First-principles data

amorphous InGaZnO$_4$ (quenching rate = 270 K/ps) with one O atom replaced by F (at an O site originally bonded to Ga at 1.84 Å, Zn at 2.05 Å, In at 2.14 Å, Zn at 2.18 Å) was studied in DD-PBE0 (remark: a learned potential made the glass; not checked against measurements; one site in one model), where its (+/-) charge transition level below the CBM equals -0.40 eV.